First-principles data

When a Ga atom (bonded to 4 O; 3.60 Å from the defect) at an O vacancy (charge +2; the missing O was bonded to 1 In and 2 Ga; nearest metals Ga at 2.1 Å, Ga at 2.4 Å, In at 2.5 Å, Ga at 3.6 Å and Ga at 3.6 Å) in amorphous In-Ga oxide (In:Ga = 1:5) is calculated with r2SCAN (remark: not checked against measurements; a learned potential made the glass; includes a lasting rearrangement of the glass; without the cell's charged background, about 0.2 eV higher per unit of positive charge; with the core hole its sign may differ), the initial-state Ga 1s binding-energy shift (relative to its element's mean in the defect-free film) is -0.03 eV and the initial-state Ga 1s binding-energy shift (relative to the same atom without the defect) is -0.16 eV.

When a Ga atom (bonded to 4 O; 3.82 Å from the defect) at an O vacancy (charge +2; the missing O was bonded to 2 Ga and 1 Zn; nearest metals Zn at 2.2 Å, Ga at 2.7 Å, Ga at 3.3 Å, Ga at 3.5 Å and Zn at 3.5 Å) in amorphous Ga-Zn mixed oxide with a molar Ga-to-Zn ratio of 2:1 is calculated with r2SCAN (remark: not checked against measurements; a learned potential made the glass; without the cell's charged background, about 0.2 eV higher per unit of positive charge; with the core hole its sign may differ), the initial-state Ga 1s binding-energy shift (relative to its element's mean in the defect-free film) is -0.33 eV and the initial-state Ga 1s binding-energy shift (relative to the same atom without the defect) is 0.01 eV.